Calculated properties

clean m-HfO2(001), surface Hf atom (bonded to 6 O; 0.8 Å below the adsorbate-free surface's top heavy atom) beside intact adsorbed pyridine, adsorbed at a surface density of 0.95 × 10¹⁴ per cm² by HSE06 ΔSCF on r2SCAN+rVV10 geometries (remark: its lab check passed, but had no case like this; the surface is metastable, as it has a lower form; its calibration, in a metal, may not carry over; a bond of the surface opens; less sure for a transition metal in a compound) → Hf 4f7/2 core-level binding energy (CLBE, from the surface's pre-adsorption vacuum level, aligned to one measured peak) 21.89 eV